HSE06 gives C on O's site next to interstitial H in α-quartz SiO2 (P3221) (in its lowest form at each charge) (remark: not checked against measurements) a charge-state transition level (+/0) referenced to the VBM of 1.56 eV, a pressure dependence of the (+1/0) level above EV, d(ET − EV)/dP of 38 meV/GPa and a pressure derivative of the (+1/0) level depth below the conduction-band minimum of 67 meV/GPa. HSE06 gives Taᵢ in c-boron nitride (remark: a lower state may be missing; spin-orbit coupling matters here, and is left out; less sure for a partly filled d or f shell; an unsure finite-size correction; the host's gap may be too narrow; the guest may have taken a host atom's site; this method missed its lab check) a charge-state transition level (5+/4+) referenced to the VBM of 0.57 eV and a charge-state transition level (5+/4+) under the CBM of 5.22 eV. HSE06 gives C_Al in aluminum nitride (in its lowest form at each charge) (remark: not checked against measurements) a charge-state transition level (+/0) referenced to the VBM of 3.93 eV, a pressure dependence of the (+1/0) level above EV, d(ET − EV)/dP of 39 meV/GPa and a pressure derivative of the (+1/0) level depth below the conduction-band minimum of 4 meV/GPa. rev-vdW-DF2 predicts that hafnium adatom on free-standing single-layer 1T-HfSe₂ (remark: such values missed their lab check) has a charge-state transition level (2+/+) referenced to the VBM of 0.03 eV, a charge-state transition level (2+/+) under the CBM of 0.54 eV, a defect level ε(+2/+1) with respect to the vacuum level of -5.66 eV, a charge-state transition level (+/0) referenced to the VBM of 0.14 eV, a charge-state transition level (+/0) under the CBM of 0.42 eV and a defect level ε(+1/0) with respect to the vacuum level of -5.55 eV.